DFT results

formula  case  functional  remark  result
amorphous In-Ga-Zn oxide (In:Ga:Zn = 2:1:2)  Zn atom (neighbours O at 1.85, 1.94, 2.02 and 2.04 Å; nearest metal Zn at 2.84 Å; 2.36 Å from the defect) at an O vacancy (charge +2; the missing O was bonded to 1 In, 1 Ga and 2 Zn; nearest metals Ga at 2.1 Å, Zn at 2.4 Å, In at 2.6 Å, Zn at 2.8 Å and In at 3.1 Å)  LAK on r2SCAN geometries  such values missed their lab check; a learned potential made the glass; includes a lasting rearrangement of the glass  electric quadrupole interaction constant C_Q(⁶⁷Zn) -29.3 MHz; η (EFG) 0.72
amorphous Ga-Zn-O with Ga:Zn = 1:1  Zn atom (bonded to 4 O; 2.91 Å from the defect) at interstitial H (charge -1; as H on metal; nearest metals Ga at 1.6 Å, Zn at 2.2 Å, Ga at 2.5 Å, Zn at 2.9 Å and Zn at 3.0 Å)  HSE06 on r2SCAN geometries  such values missed their lab check; a learned potential made the glass; usually not the lowest form at this charge  electric quadrupole interaction constant C_Q(⁶⁷Zn) 24.6 MHz
amorphous Ga-Zn-O with Ga:Zn = 1:5  Zn atom (bonded to 4 O; 3.33 Å from the defect) at interstitial H (charge +1; as a hydroxyl; nearest metals Zn at 2.3 Å, Zn at 2.3 Å, Zn at 2.5 Å, Zn at 2.6 Å and Zn at 2.6 Å)  LAK on r2SCAN geometries  such values missed their lab check; a learned potential made the glass  electric quadrupole interaction constant C_Q(⁶⁷Zn) 24.2 MHz
amorphous In-Zn-O with In:Zn = 1:2  Zn atom (neighbours O at 2.03, 2.06, 2.11 and 2.28 Å; H at 1.65 Å; nearest metal Zn at 2.80 Å; 1.65 Å from the defect) at an O vacancy holding one H (charge -1; as H on metal; the missing O was bonded to 4 Zn; nearest metals Zn at 1.7 Å, Zn at 1.8 Å, Zn at 2.3 Å, Zn at 3.2 Å and Zn at 3.4 Å)  LAK on r2SCAN geometries  such values missed their lab check; a learned potential made the glass; it may ionize in a larger cell; metals trap two of the electrons, and in HSE06 such forms are almost never as stable as charge +1; includes a lasting rearrangement of the glass  electric quadrupole interaction constant C_Q(⁶⁷Zn) -17.0 MHz; η (EFG) 0.44
amorphous In-Zn-O with In:Zn = 1:3  Zn atom (bonded to 4 O; 3.71 Å from the defect) at an O vacancy holding one H (charge +1; as H on metal; the missing O was bonded to 4 Zn; nearest metals Zn at 1.9 Å, Zn at 2.0 Å, Zn at 2.1 Å, Zn at 2.7 Å and Zn at 3.4 Å)  HSE06 on r2SCAN geometries  such values missed their lab check; a learned potential made the glass  electric quadrupole interaction constant C_Q(⁶⁷Zn) -24.7 MHz
amorphous Ga-Zn-O with Ga:Zn = 1:2  Zn atom (bonded to 4 O; 3.48 Å from the defect) at an O vacancy with one H 2.6 Å away (charge -1; as H on metal; the missing O was bonded to 4 Zn; the metals nearest to the vacant site are Zn at 1.5 Å, Zn at 1.6 Å, Zn at 1.8 Å, Zn at 2.1 Å and Zn at 3.5 Å)  HSE06 on r2SCAN geometries  such values missed their lab check; a learned potential made the glass; metals trap two of the electrons, and in HSE06 such forms are almost never as stable as charge +1  electric quadrupole interaction constant C_Q(⁶⁷Zn) 28.4 MHz
a-InGaZnO (In:Ga:Zn = 2:1:3)  Zn atom (bonded to 5 O at 1.88 to 2.32 Å), defect-free, quenched sample 6  LAK on r2SCAN geometries  such values missed their lab check; a learned potential made the glass  electric quadrupole interaction constant C_Q(⁶⁷Zn) -31.8 MHz
amorphous In-Zn-O with In:Zn = 1:5  Zn atom (bonded to 4 O at 1.89 to 2.06 Å), defect-free, quenched sample 4  r2SCAN with semicore states  such values missed their lab check; a learned potential made the glass  electric quadrupole interaction constant C_Q(⁶⁷Zn) 32.5 MHz
amorphous In-Zn-O with In:Zn = 1:1  Zn atom (bonded to 4 O at 1.85 to 2.05 Å), defect-free, quenched sample 6  r2SCAN with semicore states  such values missed their lab check; a learned potential made the glass  electric quadrupole interaction constant C_Q(⁶⁷Zn) -27.0 MHz
amorphous Ga-Zn oxide (Ga:Zn = 2:1)  Zn atom (bonded to 5 O at 1.97 to 2.23 Å), defect-free, quenched sample 3  LAK on r2SCAN geometries  such values missed their lab check; a learned potential made the glass  electric quadrupole interaction constant C_Q(⁶⁷Zn) -13.1 MHz
a-InGaZnO (In:Ga:Zn = 3:2:1)  Zn atom (bonded to 4 O; 2.57 Å from the defect) at interstitial H (charge -1; as a hydroxyl; nearest metals Ga at 2.3 Å, Ga at 2.6 Å, Zn at 2.6 Å, Ga at 2.7 Å and In at 2.9 Å)  HSE06 on r2SCAN geometries  such values missed their lab check; a learned potential made the glass; it may ionize in a larger cell; metals trap two of the electrons, and in HSE06 such forms are almost never as stable as charge +1  electric quadrupole interaction constant C_Q(⁶⁷Zn) 22.5 MHz
amorphous Ga-Zn oxide (Ga:Zn = 5:1)  Zn atom (bonded to 4 O at 1.97 to 2.07 Å), defect-free, quenched sample 4  LAK on r2SCAN geometries  such values missed their lab check; a learned potential made the glass  electric quadrupole interaction constant C_Q(⁶⁷Zn) -11.7 MHz